First-principles data

r²SCAN run on YAuSe2 (space group P-421m) (remark: has imaginary modes) finished: softest phonon mode frequency (negative if unstable) = -7 1/cm, ω_max = 227 1/cm, maximum ω_LO(Γ) = 224 1/cm
r2SCAN+rVV10 run on 1T-tantalum(IV) sulfide (remark: has imaginary modes) finished: softest phonon mode frequency (negative if unstable) = -32 1/cm, ω_max = 387 1/cm
r2SCAN+U run on Sr2V3O9 (space group P21/c) (remark: has imaginary modes) finished: softest phonon mode frequency (negative if unstable) = -19 1/cm, ω_max = 978 1/cm
r2SCAN+U run on Ag2CoAlF7 (space group P-1) (remark: has imaginary modes) finished: softest phonon mode frequency (negative if unstable) = -19 1/cm, ω_max = 678 1/cm, maximum ω_LO(Γ) = 672 1/cm
r2SCAN+rVV10 run on Ba3Sn2O7 (space group Cmmm) (remark: has imaginary modes) finished: softest phonon mode frequency (negative if unstable) = -43 1/cm, ω_max = 768 1/cm, maximum ω_LO(Γ) = 768 1/cm
r2SCAN+U run on PbFe(SeO4)2 (space group C2/m) (remark: has imaginary modes) finished: softest phonon mode frequency (negative if unstable) = -34 1/cm, ω_max = 937 1/cm, maximum ω_LO(Γ) = 937 1/cm
r2SCAN+rVV10 run on (NH4)2CuCl4·2H2O (space group P42/mnm) (remark: has imaginary modes) finished: softest phonon mode frequency (negative if unstable) = -37 1/cm, ω_max = 3392 1/cm, maximum ω_LO(Γ) = 3388 1/cm
r²SCAN run on Rb2NbO3F (space group I4mm) (remark: has imaginary modes) finished: softest phonon mode frequency (negative if unstable) = -92 1/cm, ω_max = 854 1/cm, maximum ω_LO(Γ) = 844 1/cm